Within r2SCAN + SOC, hole carriers in cubic MgHfF₆ (#225) is found to have a thermopower S with 1e+18 carriers/cm³ at 600 K of 875 uV/K, a thermopower S with 1e+19 carriers/cm³ at 600 K of 677 uV/K, a thermopower S with 1e+20 carriers/cm³ at 600 K of 478 uV/K and a thermopower S with 1e+21 carriers/cm³ at 600 K of 279 uV/K.

Within HSE06 + SOC, hole carriers in monoclinic C₁₆H₁₆I₂O₁₄Zn₂ (#5) (remark: The holes are so heavy that they may hop rather than move in bands, which the calculation assumes) is found to have a thermopower S with 1e+18 carriers/cm³ at 600 K of 701 uV/K, a thermopower S with 1e+19 carriers/cm³ at 600 K of 502 uV/K, a thermopower S with 1e+20 carriers/cm³ at 600 K of 303 uV/K and a thermopower S with 1e+21 carriers/cm³ at 600 K of 89 uV/K.

Hole carriers in rhombohedral CaMg₃(CO₃)₄ (#155) was studied in HSE06 + SOC (remark: The holes are so heavy that they may hop rather than move in bands, which the calculation assumes), where its thermopower S with 1e+18 carriers/cm³ at 600 K equals 800 uV/K, its thermopower S with 1e+19 carriers/cm³ at 600 K equals 603 uV/K, its thermopower S with 1e+20 carriers/cm³ at 600 K equals 404 uV/K and its thermopower S with 1e+21 carriers/cm³ at 600 K equals 200 uV/K.

Holes in Ti3AlC2 (P63/mmc) was studied in r2SCAN + SOC (remark: The undoped crystal's own electrons and holes change the coefficient by 10 μV/K or more up to 10²¹ per cm³ at 300 K, up to 10²¹ at 600 K and up to 10²¹ at 900 K, and the second set's often at heavier doping and lower temperature too. Those values hang on the overlap, and on giving electrons and holes the same relaxation time. r2SCAN can close a real gap. HSE06 gives these bands no gap), where its thermopower S with 1e+18 carriers/cm³ at 600 K equals 18 uV/K, its thermopower S with 1e+19 carriers/cm³ at 600 K equals 18 uV/K, its thermopower S with 1e+20 carriers/cm³ at 600 K equals 18 uV/K and its thermopower S with 1e+21 carriers/cm³ at 600 K equals 20 uV/K.

Electrons in YScO3 (P63cm) was studied in HSE06 + SOC, where its thermopower S with 1e+18 carriers/cm³ at 600 K equals -697 uV/K, its thermopower S with 1e+19 carriers/cm³ at 600 K equals -498 uV/K, its thermopower S with 1e+20 carriers/cm³ at 600 K equals -300 uV/K and its thermopower S with 1e+21 carriers/cm³ at 600 K equals -108 uV/K.

Within HSE06 + SOC, electron carriers in orthorhombic Cu₂CdGeSe₂S₂ (#42) is found to have a thermopower S with 1e+18 carriers/cm³ at 600 K of -341 uV/K, a thermopower S with 1e+19 carriers/cm³ at 600 K of -161 uV/K and a thermopower S with 1e+20 carriers/cm³ at 600 K of -63 uV/K.

Within HSE06 + SOC, hole carriers in orthorhombic BaSrGeO₄ (#19) (remark: The holes are so heavy that they may hop rather than move in bands, which the calculation assumes) is found to have a thermopower S with 1e+18 carriers/cm³ at 600 K of 817 uV/K, a thermopower S with 1e+19 carriers/cm³ at 600 K of 619 uV/K, a thermopower S with 1e+20 carriers/cm³ at 600 K of 421 uV/K and a thermopower S with 1e+21 carriers/cm³ at 600 K of 225 uV/K.

Within r2SCAN + SOC, hole carriers in trirutile Bi₂MgO₆ (remark: The undoped crystal's own electrons and holes change the coefficient by 10 μV/K or more up to 10¹⁹ per cm³ at 300 K, up to 10²⁰ at 600 K and up to 10²⁰ at 900 K, and the second set's often at heavier doping and lower temperature too. Those values, of which some even have their sign reversed, hang on the gap, and on giving electrons and holes the same relaxation time. r2SCAN usually makes a gap too narrow. HSE06 gives these bands a gap of 1.09 eV) is found to have a thermopower S with 1e+18 carriers/cm³ at 600 K of -140 uV/K, a thermopower S with 1e+19 carriers/cm³ at 600 K of -62 uV/K, a thermopower S with 1e+20 carriers/cm³ at 600 K of 228 uV/K and a thermopower S with 1e+21 carriers/cm³ at 600 K of 103 uV/K.

Electron carriers in tetragonal Sr₂YTaO₆ (#87) was studied in HSE06 + SOC, where its thermopower S with 1e+18 carriers/cm³ at 600 K equals -681 uV/K, its thermopower S with 1e+19 carriers/cm³ at 600 K equals -484 uV/K, its thermopower S with 1e+20 carriers/cm³ at 600 K equals -293 uV/K and its thermopower S with 1e+21 carriers/cm³ at 600 K equals -121 uV/K.

Within r2SCAN + SOC, hole carriers in 6H hexagonal perovskite Ba₃SrTa₂O₉ (remark: The holes are so heavy that they may hop rather than move in bands, which the calculation assumes) is found to have a thermopower S with 1e+18 carriers/cm³ at 600 K of 834 uV/K, a thermopower S with 1e+19 carriers/cm³ at 600 K of 635 uV/K, a thermopower S with 1e+20 carriers/cm³ at 600 K of 436 uV/K and a thermopower S with 1e+21 carriers/cm³ at 600 K of 235 uV/K.

Within HSE06 + SOC, electron carriers in orthorhombic Y₃GaS₆ (#36) is found to have a thermopower S with 1e+18 carriers/cm³ at 600 K of -672 uV/K, a thermopower S with 1e+19 carriers/cm³ at 600 K of -474 uV/K, a thermopower S with 1e+20 carriers/cm³ at 600 K of -280 uV/K and a thermopower S with 1e+21 carriers/cm³ at 600 K of -106 uV/K.

Within HSE06 + SOC, electron carriers in monoclinic AlTaS₄ (#10) is found to have a thermopower S with 1e+18 carriers/cm³ at 600 K of -522 uV/K, a thermopower S with 1e+19 carriers/cm³ at 600 K of -377 uV/K, a thermopower S with 1e+20 carriers/cm³ at 600 K of -188 uV/K and a thermopower S with 1e+21 carriers/cm³ at 600 K of -51 uV/K.